Computed values

HISS gives the point defect Ir_Zn in B4 ZnO (μ_tot(q = +1) = 2 μB, μ_tot(q = 0) = 3 μB) (remark: a lower electronic state was found; one vibration describes it poorly; from an extrapolated curve; such barriers missed their lab check, and real ones can be far lower) a Marcus barrier for electron capture in charge state +1 of 0.21 eV, a classical barrier to hole trapping by the defect in charge state 0, from configuration-coordinate curves of 0.91 eV and a Marcus barrier height for hole trapping at the defect with charge 0 of 0.07 eV.

HSE06 hybrid DFT gives Ti on Hf's site next to interstitial N in monoclinic HfO2 in P21/c (net spin 0 μB at charge -1 and 1 μB at charge -2, in a metastable form at charge -2) (remark: one charge is never the lowest (negative U); one vibration describes it poorly; the host also self-traps holes; such barriers missed their lab check, and real ones can be far lower) a Marcus barrier height for hole trapping at the defect with charge -2 of 2.33 eV.

HISS gives Ge_Si–V_Si in 4H-SiC in No. 186 (both defects at cubic (k) sites of the Si sublattice, net magnetic moment 2 μB when the charge is -2 and 1 μB when it is -3) (remark: the spin is unsure; the pair isn't bound at some charges; such barriers missed their lab check, and real ones can be far lower) a Marcus barrier for electron capture in charge state -2 of 0.02 eV.

r2SCAN meta-GGA predicts that Al_Si–Pt_Si in diamond cubic Si in No. 227 (μ_tot(q = +1) = 0 μB, μ_tot(q = 0) = 1 μB) (remark: such barriers missed their lab check, and real ones can be far lower) has a Marcus barrier for electron capture in charge state +1 of 0.64 eV, a classical barrier to hole trapping by the defect in charge state 0, from configuration-coordinate curves of 0.04 eV and a Marcus barrier height for hole trapping at the defect with charge 0 of 0.03 eV.

r2SCAN meta-GGA gives the point defect Zr_i in monoclinic ZrO2 in No. 14 (μ_tot(q = +2) = 0 μB, μ_tot(q = +1) = 1 μB) (remark: a lower electronic state was found; the host also self-traps holes; such barriers missed their lab check, and real ones can be far lower) a Marcus barrier height for hole trapping at the defect with charge +1 of 2.32 eV.

HSE06 hybrid DFT predicts that the point defect P_O in monoclinic Ga2O3 (3-fold Ga-coordinated O site, mean distance 1.91 Å, total magnetic moment 0 μB for q = +1 and 1 μB for q = 0, metastable configuration for q = +1) (remark: a lower electronic state was found; one charge is never the lowest (negative U); other motions may carry the capture; one vibration describes it poorly; the host also self-traps holes; from an extrapolated curve; such barriers missed their lab check, and real ones can be far lower) has a Marcus barrier height for hole trapping at the defect with charge 0 of 0.08 eV.

r2SCAN meta-GGA gives vanadium incorporated on the aluminum sublattice in zincblende AlAs (μ_tot(q = 0) = 2 μB, μ_tot(q = -1) = 3 μB) (remark: such barriers missed their lab check, and real ones can be far lower) a Marcus barrier for electron capture in charge state 0 of 0.00 eV.

HSE06 hybrid DFT predicts that Sc on Hf's site next to a vacancy of O in HfZrO4 in Pc (on the O site with 2 Hf + 2 Zr neighbours at a mean 2.19 Å, net spin 0 μB at charge -1 and 1 μB at charge -2) (remark: the pair isn't bound at some charges; from an extrapolated curve; such barriers missed their lab check, and real ones can be far lower) has a Marcus barrier for electron capture in charge state -1 of 0.07 eV.

HISS predicts that the point defect Au_Ti in rutile TiO2 (μ_tot(q = -1) = 0 μB, μ_tot(q = -2) = 1 μB) (remark: depends on the cell's size; a lower state was found; such barriers missed their lab check, and real ones can be far lower) has a Marcus barrier for electron capture in charge state -1 of 0.00 eV.

HSE06 hybrid DFT gives Ti_In–V_In in bixbyite In2O3 in No. 206 (at In sites with 6 O neighbors (average 2.18 Å) and 6 O neighbors (average 2.19 Å), spin moment 1 μB in the -1 charge state and 0 μB in the -2 charge state, with the -1 charge state in a metastable structure) (remark: one charge is never the lowest (negative U); the carrier changes its orbital on the way; the host also self-traps holes; such barriers missed their lab check, and real ones can be far lower) a Marcus barrier height for hole trapping at the defect with charge -2 of 0.05 eV.

HISS gives C_Si–V_O in α-quartz SiO2 (overall spin moment 0 μB when the defect charge is +2, 1 μB when it is +1, metastable arrangement when it is +2) (remark: one charge is never the lowest (negative U); the carrier changes its orbital on the way; one vibration describes it poorly; such barriers missed their lab check, and real ones can be far lower) a Marcus barrier for electron capture in charge state +2 of 0.54 eV, a classical barrier to hole trapping by the defect in charge state +1, from configuration-coordinate curves of 0.31 eV and a Marcus barrier height for hole trapping at the defect with charge +1 of 0.10 eV.

DD-r2SCAN gives Li_Zn–Li_Zn in ZnGaInO4 in No. 10 (cation-ordered structure, total magnetic moment 1 μB for q = -1 and 0 μB for q = -2) (remark: the pair isn't bound at some charges; from an extrapolated curve; such barriers missed their lab check, and real ones can be far lower) a Marcus barrier for electron capture in charge state -1 of 0.03 eV, a classical barrier to hole trapping by the defect in charge state -2, from configuration-coordinate curves of 0.03 eV and a Marcus barrier height for hole trapping at the defect with charge -2 of 0.01 eV.

HSE06 hybrid DFT predicts that the point defect Ta_Ga in cubic GaP (μ_tot(q = +1) = 1 μB, μ_tot(q = 0) = 2 μB) (remark: such barriers missed their lab check, and real ones can be far lower) has a Marcus barrier height for hole trapping at the defect with charge 0 of 1.11 eV.

HISS predicts that the point defect N_i in zincblende GaAs in No. 216 (μ_tot(q = 0) = 1 μB, μ_tot(q = -1) = 0 μB) (remark: such barriers missed their lab check, and real ones can be far lower) has a Marcus barrier for electron capture in charge state 0 of 0.01 eV.

HISS predicts that the point defect C_Al in 2H-AlN (overall spin moment 0 μB when the defect charge is -1, 1 μB when it is -2, metastable arrangement when it is -1) (remark: it has rearranged away from the named sites; one charge is never the lowest (negative U); other motions may carry the capture; one vibration describes it poorly; from an extrapolated curve; such barriers missed their lab check, and real ones can be far lower) has a Marcus barrier height for hole trapping at the defect with charge -2 of 1.00 eV.

DD-r2SCAN predicts that the point defect P_i in cubic InP in No. 216 (μ_tot(q = +1) = 0 μB, μ_tot(q = 0) = 1 μB) (remark: a lower electronic state was found; other motions may carry the capture; one vibration describes it poorly; from an extrapolated curve; such barriers missed their lab check, and real ones can be far lower) has a Marcus barrier height for hole trapping at the defect with charge 0 of 0.00 eV.

DD-r2SCAN predicts that the point defect Co_Sn in rutile SnO2 (overall spin moment 1 μB when the defect charge is 0, 2 μB when it is -1, metastable arrangement when it is -1) (remark: a lower electronic state was found; such barriers missed their lab check, and real ones can be far lower) has a Marcus barrier for electron capture in charge state 0 of 0.45 eV, a classical barrier to hole trapping by the defect in charge state -1, from configuration-coordinate curves of 0.37 eV and a Marcus barrier height for hole trapping at the defect with charge -1 of 0.21 eV.

HISS gives the point defect W_Ti in tetragonal TiSrO3 in No. 140 (μ_tot(q = +2) = 0 μB, μ_tot(q = +1) = 1 μB) (remark: depends on the cell's size; may include a distortion of the host itself; from an extrapolated curve; such barriers missed their lab check, and real ones can be far lower) a Marcus barrier for electron capture in charge state +2 of 0.09 eV and a Marcus barrier height for hole trapping at the defect with charge +1 of 1.88 eV.

HISS predicts that O_N–V_N in beta-Si3N4 in No. 176 (N sites: CN = 3 to Si, d_avg = 1.73 Å, and CN = 3 to Si, d_avg = 1.74 Å, M = 1 μB (q = -1), 0 μB (q = -2)) (remark: such barriers missed their lab check, and real ones can be far lower) has a Marcus barrier for electron capture in charge state -1 of 0.17 eV.

r2SCAN meta-GGA gives Zn_Ga–V_Ga in wurtzite GaN (μ_tot(q = -1) = 3 μB, μ_tot(q = -2) = 2 μB) (remark: the spin is unsure; the pair isn't bound at some charges; such barriers missed their lab check, and real ones can be far lower) a Marcus barrier for electron capture in charge state -1 of 0.40 eV and a Marcus barrier height for hole trapping at the defect with charge -2 of 0.51 eV.

HSE06 hybrid DFT gives Al_Ge–Al_Ge in Ge-I (μ_tot(q = -1) = 1 μB, μ_tot(q = -2) = 0 μB) (remark: the pair isn't bound at some charges; from an extrapolated curve; such barriers missed their lab check, and real ones can be far lower) a Marcus barrier for electron capture in charge state -1 of 0.17 eV, a classical barrier to hole trapping by the defect in charge state -2, from configuration-coordinate curves of 0.11 eV and a Marcus barrier height for hole trapping at the defect with charge -2 of 0.06 eV.

HSE06 hybrid DFT predicts that Co on Y's site in cubic Y2O3 in Ia-3 (on the Y site with 6 O neighbours at a mean 2.28 Å, net spin 5 μB at charge +3 and 6 μB at charge +2) (remark: the same atoms are lower as another defect; may be a broken-symmetry spin state; the spin is unsure; the carrier changes its orbital on the way; the host also self-traps holes; from an extrapolated curve; such barriers missed their lab check, and real ones can be far lower) has a Marcus barrier height for hole trapping at the defect with charge +2 of 0.16 eV.

DD-r2SCAN gives B_Si–V_Si in zincblende SiGe in No. 216 (ordered alloy, total magnetic moment 0 μB for q = +1 and 1 μB for q = 0) (remark: the same atoms are lower as another defect; the carrier changes its orbital on the way; such barriers missed their lab check, and real ones can be far lower) a Marcus barrier for electron capture in charge state +1 of 2.22 eV, a classical barrier to hole trapping by the defect in charge state 0, from configuration-coordinate curves of 0.00 eV and a Marcus barrier height for hole trapping at the defect with charge 0 of 0.00 eV.

HISS gives C_Al–V_O in alpha-Al2O3 (overall spin moment 0 μB when the defect charge is +1, 1 μB when it is 0, metastable arrangement when it is 0) (remark: one charge is never the lowest (negative U); such barriers missed their lab check, and real ones can be far lower) a Marcus barrier for electron capture in charge state +1 of 0.77 eV, a classical barrier to hole trapping by the defect in charge state 0, from configuration-coordinate curves of 2.10 eV and a Marcus barrier height for hole trapping at the defect with charge 0 of 1.99 eV.

DD-r2SCAN predicts that the point defect Sn_Zn in sphalerite ZnSe (μ_tot(q = +2) = 0 μB, μ_tot(q = +1) = 1 μB) (remark: such barriers missed their lab check, and real ones can be far lower) has a Marcus barrier for electron capture in charge state +2 of 0.37 eV, a classical barrier to hole trapping by the defect in charge state +1, from configuration-coordinate curves of 0.41 eV and a Marcus barrier height for hole trapping at the defect with charge +1 of 0.28 eV.